First-principles data

| formula | space group | case | functional | remark | calculated Eg [eV] | experiment |
|---|---|---|---|---|---|---|
| PdPtSi₂ | Pmn2₁ | - | vdW-DF-cx | - | 0.00 | - |
| TaPd5 | Cmmm | - | r2SCAN+D3(BJ)+SOC | - | 0.00 | - |
| InAl₃P₂As₂ | R3m | biaxial ε∥ = +1%, (0001) plane | r2SCAN0 | - | 2.89 | - |
| Pb₅S₂Se₂Te | R3m | -2% uniaxial strain parallel to [0001] | DFT (PBEsol) | doubtful: the gap is so narrow that the bands may be crossed or inverted | 0.14 | - |
| TiMnCoGe | F4̄3m | - | PBEsol+DMFT | - | 0.00 | - |
| PbCd₂SeTe₂ | Cm | - | HISS | - | 2.11 | - |
| In3AlN3P | P3m1 | - | r2SCAN+rVV10 | - | 0.00 | - |
| Ga2In2AsSb3 | R3m | - | HSE03 | - | 0.00 | - |
| Rh₃NiGa₂ | P3̄m1 | - | optB88-vdW+SOC | - | 0.00 | - |
| LaGe | Pnma | - | HSE06 hybrid DFT | - | 0.00 | band gap = 0 eV (metallic, no gap) |
| In2ZnGeN4 | Pm | - | revTPSS | - | 0.00 | - |
| Ti₃Ta₂NbV₃Ru₃ | Cmm2 | - | r2SCAN+rVV10 | - | 0.00 | - |
| Mg₂FeH₆ | Fm3̄m | - | GW (G0W0 from PBE) | - | 2.95 | - |
| ScTlSnBr₆ | P312 | +1.5% uniaxial strain parallel to [11̄00] | SCAN0 | - | 4.47 | - |
| β-Co₂As₂O₇ | - | - | PBEsol+DMFT | - | 3.12 | - |
| Ga₅P₂As₂Sb | R3m | at 3 GPa | HSE06 hybrid DFT | - | 0.67 | - |
| FeB-type HfSi | Pnma | - | HSE06 hybrid DFT | - | 0.00 | - |
| NaMoTl₂F₆ | Fm3̄m | - | evGW0@r2SCAN | - | 3.85 | - |
| CdGaSbSe | R3m | biaxial ε∥ = -2%, (0001) plane | DFT-LDA | - | 0.00 | - |
| 2H-SiC | - | - | HSE06 hybrid DFT | - | 3.16 | band gap = 3.2 eV (2H) |
| Sr₂Ca₄TeSeS₄ | C2 | - | mTASK | - | 3.74 | - |
| CsCdAs | P4/nmm | - | HSE06 hybrid DFT | - | 0.84 | - |
| Hg₃SSeTe | Imm2 | same cell size and shape as Cd₃SSeTe | mTASK | - | 0.00 | - |
| Pb₃SnSeTe₃ | P4/mmm | biaxial ε∥ = +2%, (001) plane | SCAN | doubtful: the gap is so narrow that the bands may be crossed or inverted | 0.06 | - |